Simulation summary

Task: estimate the PET-OMat-S+D3(BJ) (machine-learned potential) result for gallium aluminum indium nitride (Ga₄AlInN₆) (R3) (remark: without LO-TO splitting).
Answer: highest zone-center phonon 708 cm⁻¹